With transition-state theory on r2SCAN+rVV10 (no better than guessing on published processes), we obtain for the initial uptake of dicarbonyl(methylcyclopentadienyl)(nitrosyl)molybdenum after the inhibitor butanethiol (100 Pa; a layer with a one-molecule gap in each cell wherever it stays) on bare TiN(100) versus amorphous SiO2 with 4.1 OH per nm² (precursor at 10 Pa) (remark: this method missed its lab check on sticking probabilities; first steps on ideal surfaces, not a film's selectivity; one patch of a glass that a learned potential made; the slab has a lower form; this approach missed its lab check on selectivity; uptake on TiN(100) is rough) a log10 of the uptake rate ratio, TiN(100) versus SiO2, 150 °C of -9.6 and a log10 of the uptake rate ratio, TiN(100) versus SiO2, 250 °C of -8.5.